Calculated properties

PBEsol gives HfAsP (No. 129) a mean density of states in a window of roughly ±0.2 eV centred on EF of 0.351 states/eV per atom, a Hill shear modulus of 60.06 GPa, a VRH-averaged elastic modulus E of 156.5 GPa, an elastic modulus C11 of 205.4 GPa, an elastic modulus C12 of 98.57 GPa and an elastic modulus C13 of 78.83 GPa.